Computed values

1. cubic Al₃Lu (space group Pm3̄m, no. 221), Al vacancy (VAl): r2SCAN + dilute-defect thermodynamics with r2SCAN vibrations (remark: this method missed its lab check on diffusion in compounds) base-10 logarithm of the equilibrium number of defects per lattice site at 400 °C in the stoichiometric compound -9.7, log₁₀ of the thermal-equilibrium defect concentration per lattice site at 400 °C for an 0.2 at.% Al excess -12.0, log₁₀ of the thermal-equilibrium defect concentration per lattice site at 400 °C for an 0.2 at.% Lu excess -6.7